First-principles data

Compound	System	Theory	Remark	Result
reaction Ti(CH3CH(CH2)CH3)(N(CH3)2)2Cl* → Ti(N(CH3)2)2Cl* + CH3CH(CH2)CH3* on Al-terminated Al3Ti(110)	-	rev-vdW-DF2	this method missed its lab check	activation barrier relative to the adsorbed reactant 0.55 eV
the reaction CCHCCO* → CCHC* + CO* on Ru(10-15)	-	RPBE//rev-vdW-DF2	-	activation barrier relative to the adsorbed reactant 0.17 eV
the reaction AlH2(Me-amd)* → AlH2* + Me-amd* on Al/Rh-terminated RhAl(110)	Me-amd: N,N'-dimethylacetamidinate	RPBE//rev-vdW-DF2	only an estimate, as no saddle converged; further bonds break past the saddle	activation barrier relative to the adsorbed reactant 2.08 eV; Ea,app (from the gas-phase reactant) -0.46 eV
the reaction HCO* → CH* + O* on Si-terminated PtSi(011) (axes b < a < c)	-	r²SCAN+rVV10//rev-vdW-DF2	the same calculation in rev-vdW-DF2 missed its lab check	activation barrier relative to the adsorbed reactant 1.35 eV
the reaction CH3C(O)CC(CH3)O* → CH3C(O)CC(CH2)O* + H* on Mo(110)	-	rev-vdW-DF2	this method missed its lab check	activation barrier relative to the adsorbed reactant 0.65 eV
the reaction RhF* → Rh* + F* on Rh(111) precovered with 6.0 N per nm²	1.01 nm² cell	r²SCAN+rVV10//rev-vdW-DF2	the same calculation in rev-vdW-DF2 missed its lab check on clean surfaces' barriers; the layer has a lower arrangement that the search missed; the slab's lower magnetic state isn't used	activation barrier relative to the adsorbed reactant 0.73 eV; transition-state energy relative to the separately adsorbed products 0.45 eV; change in transition-state energy from the clean surface, with both energies relative to the gas 0.11 eV
the reaction Ti(CH3NCH2)(N(CH3)2)2(Cp)* → Ti(N(CH3)2)2(Cp)* + CH3NCH2* on Si-terminated C54-TiSi2(111)	-	r²SCAN+rVV10//rev-vdW-DF2	the same calculation in rev-vdW-DF2 missed its lab check	activation barrier relative to the adsorbed reactant 1.62 eV
dissociation of adsorbed CHCHCCHCHO into adsorbed CHCHCCHCO and H on Cu(111)	-	RPBE//rev-vdW-DF2	-	activation barrier relative to the adsorbed reactant 0.81 eV